Calculated properties

MgCdSTe in R3m, -1% biaxial strain in the (0001) plane
functional: DFT-HSE06
calculated minimum direct band gap: 1.520 eV

Zn2Si in Immm
functional: DFT-HSE06
N(E) within ~0.2 eV of EF: 0.283 states/eV per atom
Fermi-surface average of vF: 13.38 10⁵ m/s

ordered Ga0.25Al0.75N in Amm2, +2% uniaxial strain along [100], other dimensions held
functional: r²SCAN-L
strain energy: 5.036 meV/atom
σ (uniaxial, tension positive): 7.836 GPa

hafnium germanate (HfGeO4) in I-4m2
functional: r²SCAN+D3(BJ)
ω_max(Γ) of the simulation cell: 866.8 cm-1

ZrTi2C in Cmmm
functional: DFT-r2SCAN
electron-phonon coupling parameter: 0.400
electron mean free path at room temperature: 4.238 nm

Mg2ZnO3 in I4/mmm, +2.4% uniaxial strain along [110]
functional: DFT-r2SCAN
cell volume per atom: 10 Å3/atom

InGa3AsBi3 in Amm2
functional: DFT-PBEsol
calculated bandgap: 0.0 eV

BaNiPF in P4/nmm, +0.8% biaxial strain in the (001) plane
functional: DFT-r2SCAN
N(E) within ~0.2 eV of EF: 0.372 states/eV per atom
strain energy: 0.565 meV/atom
average of the two in-plane principal stresses (tension taken as positive): 0.695 GPa

Ba4SeS5 in Cm
functional: DFT-PBEsol
cell volume per atom: 29 Å3/atom

Ni3SnN in Pm-3m, -1.5% biaxial strain in the (111) plane
functional: MACE-MPA-0 (machine-learned potential)
cell volume per atom: 12 Å3/atom

D019 Ni3In
functional: N12
magnetic moment: 0.1 Bohr magnetons per atom

K2CdSnS4 in C2, +0.8% uniaxial strain along [010]
functional: RS-DDH
calculated bandgap: 3.6 eV
experimental value: unstrained K2CdSnS4 (monoclinic): band gap = 2.2 eV

Sn3S2Se4 in P3m1
functional: r²SCAN+D3(BJ)
heat of formation: -0.5 eV atom⁻¹

In5GaAs3Bi3 in P3m1
functional: PET-MAD-S 1.6 (machine-learned potential)
Hill-averaged shear modulus GH: 20.23 GPa
E_VRH: 52.60 GPa
elastic stiffness constant C11: 72.09 GPa
elastic stiffness constant C12: 30.03 GPa
elastic stiffness constant C13: 27.22 GPa
elastic stiffness constant C33: 81.84 GPa

PbSnS2 in P21/m
functional: HISS+SOC
calculated bandgap: 1.1 eV
experimental value: PbSnS2 (Pnma): optical gap = 1.05 eV

CsNaZnO2 in C2/c
functional: DFT-PBEsol
B0: 56 GPa

MgPtPdSn in Pmmm
functional: MACE-MPA-0 (machine-learned potential)
B0: 107 GPa

sodium bismuth fluoride (NaBiF4) in I41/amd
functional: DFT-r2SCAN
average ε∞: 2.683
orientationally averaged refractive index in the long-wavelength limit: 1.638
optical birefringence (extraordinary minus ordinary): 0.073

AgCu2PS4 in Pmn21, +0.8% uniaxial strain along [010]
functional: GLLB-SC
calculated minimum direct band gap: 2.662 eV

In2AlAsSb2 in I-4m2
functional: DFT (LDA)
heat of formation: -0.2 eV atom⁻¹

Sn6SiO8 in F-43m, at 5 GPa
functional: HISS
calculated bandgap: 1.9 eV

Ti3TaSn2 in P-3m1
functional: DFT-r2SCAN
heat of formation: -0.3 eV atom⁻¹

RuPtGa2 in P4/mmm
functional: DFT-HSE06
N(E) within ~0.2 eV of EF: 0.151 states/eV per atom

CaCrMnP2 in I-4m2, +1.5% biaxial strain in the (100) plane
functional: DFT-r2SCAN
remark: doubtful
lowest zone-centre optic mode frequency (negative when imaginary): 128.9 cm-1

Ga4P2AsSb in P3m1, +2% uniaxial strain along [1-100]
functional: PET-OMat-S (machine-learned potential)
cell volume per atom: 24 Å3/atom

Rb2MoOBr5 in I4mm
functional: DFT-r2SCAN
cell volume per atom: 32 Å3/atom

Z-phase TaCrN, +1% biaxial strain in the (100) plane
functional: r²SCAN+SOC
cell volume per atom: 11 Å3/atom

K2AsOF5 in I4mm
functional: MS-PBEl
heat of formation: -2.3 eV atom⁻¹

CaGa2SiN4 in I-42m
functional: DFT-PBEsol
electron band mass: 0.23 m_e

Au5Ag in P-6m2
functional: DFT-PBEsol
(ρλ)_c: 11.20 10⁻¹⁶ Ω m²

Mg3Cu3S4Te2 in P3m1, at 4 GPa
functional: DFT-r2SCAN
unit-cell edge length a: 3.818 Å
length of lattice vector c: 20.10 Å
ρ_calc: 4.235 g/cm3
mean nearest-neighbour distance: 2.347 Å
minimum distance from S to its nearest neighbors: 2.238 Å
first-shell S bond distance (max.): 2.349 Å

ScMo5 in C2/m, at 12 GPa
functional: DFT-PBEsol
remark: without LO-TO splitting
maximum zone-center phonon frequency (no LO-TO splitting): 318 cm-1